With LAK on r2SCAN geometries, we obtain for an O atom (bonded to 1 In and 2 Ga; 2.80 Å from the defect) at an O vacancy holding one H (charge +1; as H on metal; the missing O was bonded to 1 In, 1 Ga and 1 Zn; nearest metals Zn at 1.8 Å, Ga at 2.2 Å, In at 2.2 Å, Ga at 3.2 Å and Zn at 3.7 Å) in amorphous InGaZnO4 of low density (4.75 g/cm³) (remark: such values missed their lab check; a learned potential made the glass) a quadrupole coupling C_Q of ¹⁷O of 4.85 MHz.
With r2SCAN with semicore states, we obtain for an O atom (bonded to 1 Ga and 2 Zn at 1.81 to 2.02 Å) in a-In–Ga–Zn–O with cation ratio In:Ga:Zn = 1:3:2 (sample 3, generated by quenching, no defect introduced) (remark: such values missed their lab check; a learned potential made the glass) a quadrupole coupling C_Q of ¹⁷O of 3.41 MHz.